First-principles data

r2SCAN+SOC gives AgAuCuSbTe4 (P222, #16) (constrained to the AgAuCuVTe4 lattice) a density of states within about 0.2 eV of the Fermi level of 0.714 states/eV per atom.